| compound | symmetry | system | functional | remark | result | experimental value |
|---|---|---|---|---|---|---|
| Ir3Te4Se4 | P-1, triclinic | P_Se defect (3-fold site), 1-in-12 replacement | PBEsol | - | substitution energy 0.18 eV | - |
| Sn3S2Se4 | Cm | - | LDA | - | ΔHf -0.37 eV atom⁻¹ | - |
| Sn3Rb(0001) surface | P6_3/mmc, hexagonal | thickness t = 10.7 Å | vdW-DF-cx | - | calculated band gap 0.30 eV | - |
| B1 hafnium nitride | - | O_N defect, 1-in-16 replacement | PBE | - | substitution energy -1.01 eV | - |
| ReTiSi | - | (10-10) film, film thickness ~8 Å, plane indexed on the ordered lattice, Mo replacing the outermost Re atoms | r2SCAN+SOC | - | mean density of states in a window of roughly ±0.2 eV centred on EF 0.841 states/eV per atom | - |
| sulvanite-type copper tantalum selenide | - | neutral V_Se defect, 32-site supercell, all Δμ = 0 relative to the elemental phases | r2SCAN+rVV10 | doubtful: it includes the strain energy of another functional's geometry | formation energy E_f 4.24 eV | - |
| inverse spinel magnesium ferrite | Imma, orthorhombic | - | PBEsol | - | maximum spin magnetic moment on a single atom 3.681 μB | MgFe2O4 (spinel, Fd-3m): ordered moment = 2.48 μB (for Fe, Fe3+ on octahedral B site, 14 mol% Mg on A sites, neutron diffraction) |
| V2Nb4C3(110) surface | C2/m, monoclinic | thickness t = 6.0 Å | PBE | - | work function φ 3.23 eV | - |
| Pd6Si2Ge | P-6 | - | PBEsol | - | density ρ 9.998 g/cm3; ⟨dNN⟩ 2.472 Å; a 6.538 Å; lattice parameter c 3.443 Å; average nearest-neighbor distance around Ge (CN = 9) 2.641 Å; average nearest-neighbor distance around Si (CN = 9) 2.500 Å | - |
| FeB (iron monoboride) | - | (001) film, slab thickness of about 7 Å | PBEsol | - | a 2.839 Å; lattice parameter b 7.397 Å; ⟨dNN⟩ 1.932 Å; geometric thickness (center to center of the outermost atoms) 5.833 Å | - |
| PdCo3Ni3AgIn4 | Pm | - | PBEsol | doubtful: it includes the strain energy of another functional's geometry | ΔHf 0.12 eV atom⁻¹ | - |
| W2NbSi6 | Fmmm, orthorhombic | - | PET-OMAD-S (machine-learned potential) | - | minimum optical phonon frequency ω_min at the Γ point (imaginary modes negative) 134.9 cm^-1 | - |
| ZnLi(110) surface | Pm-3m, cubic | thickness t = 12.9 Å | PBE | - | work function φ 3.33 eV | - |
| Sb4As3Br3 | P-1, triclinic | Te_Br defect (next to 6 Sb), 1-in-9 replacement | PBE+D3(BJ) | - | mean density of states in a window of roughly ±0.4 eV centred on EF 0.251 states/eV per atom | - |
| MnNa2Cl4(010) surface | Pbam, orthorhombic | thickness t = 18.1 Å | PBE | - | IP 5.48 eV | - |
| Pb3SSe2 | Immm, orthorhombic | neutral Se_Pb defect (site 2 of 2), 30 atoms/cell | PBE | - | mean radial shift ⟨Δr⟩ of the defect's first neighbours (negative if inward) -0.128 Å; largest displacement of a host atom 0.404 Å | - |
| WMo2C3 | P-6m2 | (11-20) surface, 5.8 Å film | LDA | - | work function φ 4.69 eV | - |
| TiHfSi3Ge | Cm, monoclinic | Mg_Ti defect (site 1 of 2), 1-in-4 replacement | PBEsol | - | substitution energy 2.55 eV | - |
| HfTiO4 | P2/c | (001) surface, 10.2 Å film | PBE | - | electron affinity 3.80 eV | - |
| WHf3O8(100) surface | Cmmm, orthorhombic | thickness t = 3.4 Å | PET-OMat-S (machine-learned potential) | - | surface energy γ 1.76 J m⁻² | - |
| zinc-blende CdTe | F-43m | - | r²SCAN | - | polycrystalline P-wave velocity 3.233 km/s; aggregate shear-wave velocity VS 1.578 km/s; elastic-constant Debye temperature TD 161.0 K | longitudinal speed of sound = 3.08 km/s, transverse speed of sound = 1.7 km/s (zincblende, 300 K), Debye temperature = 158 K (sphalerite, best fit to thermal property data) |
| GaInTe2(11-20) surface | R-3m, rhombohedral | thickness t = 8.6 Å | PBEsol | doubtful: it includes the strain energy of another functional's geometry | surface energy γ 0.47 J m⁻² | - |
| HgZnS2 | Cm, monoclinic | - | PET-OMat-S (machine-learned potential) | - | ΔHf -0.46 eV atom⁻¹ | - |
| ZrTi2N3 | P2/m | - | PBE | - | mean atomic volume 10.6 Å^3/atom | - |